compound; symmetry; system; experimental value; method; remark; result
monoclinic Pb2HgSe2Cl2; C2/m; -; -; DFT (r2SCAN); -; mean distance from the Se site to its first shell of neighbours 2.476 Å
trigonal BaTiAs2O8; P-3; +1.5% (0001) biaxial strain; -; hybrid DFT (HSE06); -; "lattice constant a 5.219 Å; lattice constant c 7.591 Å; density 4.294 g/cm³; mean distance to the nearest neighbour 1.816 Å; shortest distance from O to its first shell of neighbours 1.660 Å; longest distance from O to its first shell of neighbours 1.935 Å"
tetragonal Mg2CuGaSe4; I-4; -; -; MS-B86bl; -; volume 24.6 Å³/atom
tetragonal Mg3NbAu4; P4/mmm; -; -; DFT (PBEsol); -; energy of formation -0.45 eV/atom
rhombohedral TiIn2AlO6; R3; -1% (0001) biaxial strain; -; DFT (PBEsol); -; volume 10.8 Å³/atom
orthorhombic Zr2Ti4GeAs2; Amm2; -; -; DFT (r2SCAN); -; "lattice constant a 3.694 Å; lattice constant b 12.30 Å; lattice constant c 7.029 Å; density 6.201 g/cm³; mean distance to the nearest neighbour 2.650 Å; shortest distance from Ti to its first shell of neighbours 2.508 Å"
monoclinic MnFe4Pt3; Pm; -2% (001) biaxial strain; -; DFT (r2SCAN); -; "density of states within about 0.4 eV of the Fermi level 0.664 states/eV per atom; largest spin moment on one atom 3.777 μB; energy relative to the unstrained cell 11.29 meV/atom; mean in-plane stress, positive in tension -6.744 GPa"
tetragonal Sr4Zr3O10; I4/mmm; -; -; SCAN; doubtful: it includes the strain energy of another functional's geometry; energy of formation -3.57 eV/atom
monoclinic BaSbO3; C2/m; uniaxial strain ε = +1.5% along [001]; -; hybrid DFT (HSE06); -; "longest distance from Sb to its first shell of neighbours 2.258 Å; mean transverse strain -0.468 %"
tetragonal CaAg2Se4; I4_1/a; -; -; DFT (r2SCAN); -; density of states within about 0.4 eV of the Fermi level 0.285 states/eV per atom
cubic Mg2SiSe4; Fd-3m; -; -; DFT (PBEsol); -; "density 4.239 g/cm³; mean distance to the nearest neighbour 2.421 Å; lattice constant a 10.72 Å; mean distance from the Mg site to its 6 nearest neighbours 2.681 Å"
ordered SnSe0.75Te0.25; -; 2D slab, in-plane ε_xx = ε_yy = +2.25%; -; DFT (PBEsol); -; mean electron mass 0.13 m_e
rhombohedral Ga4B3P7; R3; -; -; MVS; -; hole mass (harmonic mean over directions) 0.296 m_e
tetragonal YGe2; I4/mmm; -; YGe2 (phase not stated): band gap 0 eV (a metal, no gap); DFT-LDA; -; theoretical band gap 0.00 eV
monoclinic Ba2Ge2AsP3; C2; uniaxial strain ε = -0.8% along [001]; -; M11; -; theoretical band gap 4.67 eV
triclinic C6Al2Cl10N2S4; P-1; at 1.5 gigapascals; -; r2SCAN+D3(BJ); -; theoretical smallest direct gap 0.940 eV
tetragonal Cr8Co; I4/mmm; -; -; DFT (r2SCAN); -; "density of states within about 0.2 eV of the Fermi level 0.784 states/eV per atom; spin polarisation near the Fermi level 17.78 %; largest spin moment on one atom 1.721 μB"
orthorhombic VSn2TaO8; Immm; -; -; DFT (PBEsol); -; "longitudinal speed of sound in a polycrystal 6.749 km/s; transverse speed of sound in a polycrystal 3.562 km/s; elastic Debye temperature 524.0 K"
Hf4CrC2Te; P-6m2; -; -; rMS-RPBEl; doubtful; energy of formation -0.53 eV/atom
tetragonal V3Fe4; I4/mmm; -; -; PBEsol+DMFT; -; "largest lasting moment of a d shell in the paramagnet 1.180 μB; largest instantaneous moment of a d shell 2.032 μB; mass enhancement of the quasiparticles 2.637"
monoclinic Ca4FeNi2C5; C2/m; -; -; hybrid DFT (HSE06); "not the ground state; doubtful"; volume 16.2 Å³/atom
orthorhombic SnPSe; Pnna; -3% (001) biaxial strain; -; rev-vdW-DF2; -; mean electron mass 0.54 m_e
trigonal Ti2PdNi3Al2; P3m1; -; -; DFT (PBEsol); -; volume 13.6 Å³/atom
Co2Pt2NiAl5; Amm2; +2.4% uniaxial strain along [010], other dimensions held; -; MACE-MPA-0 (machine-learned potential); -; "energy relative to the unstrained cell 6.284 meV/atom; uniaxial stress, positive in tension 6.218 GPa"